Crystal & Space group & Theory & E_f [eV/atom] \\
\hline
Ag2 Au2 Mg7 & Imm2, no. 44 & DFT-r2SCAN & -0.35 \\
potassium plumbate & Pnma, no. 62 & DFT-r2SCAN & -1.38 \\